Within rev-vdW-DF2, MoO adsorbed on the Mo(110) surface precovered with 10.7 × 10^14 O atoms/cm² (1.12 nm² cell) (remark: the layer rearranges into a higher form than its reference, and a lower one may exist; an adsorbed state may be short-lived; the layer has a lower arrangement that the search missed) is found to have a shortest Mo_ads–Mo_surf distance of 2.44 Å, a minimum adsorbate–surface O–Mo distance of 2.07 Å and a molybdenum–oxygen bond length in the adsorbate of 2.01 Å.